{"formula": "gaseous BiF4⁻", "case": "singlet, anion of: bismuth tetrafluoride", "xc": "ωB97X-D3(BJ)", "Hirshfeld charge q(Bi) [e]": 0.59, "lowest F Hirshfeld atomic charge [e]": -0.46, "highest Hirshfeld charge on any F atom [e]": -0.34}
{"formula": "gaseous Bi(NH2)2", "case": "name: diamidobismuth", "xc": "ωB97X-D3(BJ)", "Hirshfeld charge q(Bi) [e]": 0.34, "net charge of each amido ligand from Hirshfeld population analysis [e]": -0.17, "integrated spin density on the Bi atom (Hirshfeld partitioning)": 0.84, "spin population per NH2 ligand (Hirshfeld)": 0.08}
{"formula": "gaseous BiF3⁻", "case": "doublet, anion of: bismuth trifluoride", "xc": "ωB97X-D3(BJ)", "Hirshfeld charge q(Bi) [e]": 0.37, "Hirshfeld charge on each F atom [e]": -0.45, "integrated spin density on the Bi atom (Hirshfeld partitioning)": 0.88, "Hirshfeld spin on each F": 0.04}